Simulation summary

| Compound | Symmetry | Case | Theory | Remark | Result |
|---|---|---|---|---|---|
| zircon-type ScAsO4 | - | - | HSE06+BSE | - | lowest direct exciton binding energy 0.581 eV; n(589 nm) with excitonic effects 2.038 |
| Sr2Ag | - | slab cut parallel to the (101) plane, thickness ~10 Å, In replacing the outermost Sr atoms | HSE | doubtful | density of electronic states g(E) within roughly 0.2 eV on either side of the Fermi level 0.636 states/eV per atom |
| cubic WCr3(110) surface | Fm-3m | thickness t = 6.2 Å | GGA-PBEsol | doubtful | work function 4.95 eV |
| trigonal Fe2Ni7(0001) surface | P-31m | thickness t = 12.0 Å | HSE | doubtful: it includes the strain energy of another functional's geometry | surface energy per unit area 1.60 J/m^2 |
| hexagonal CrMo2CN2(11-20) surface | P-6m2 | thickness t = 4.2 Å | r²SCAN | - | surface energy per unit area 2.86 J/m^2 |
| monoclinic Cs2NiP2S6 | P2_1/c | substitutional Rb on the Cs site, substitution level 1/8 | vdW-DF2 | - | total spin magnetic moment of the cell 8 μ_B; max. atomic spin moment m_s 1.255 μ_B |
| hexagonal Al2PAs(11-20) surface | P-6m2 | thickness t = 5.5 Å | MVS | - | EA 5.78 eV |
| trigonal MnFeCoNi(11-20) surface | P3m1 | thickness t = 4.9 Å | r²SCAN | - | computed bandgap 0.00 eV |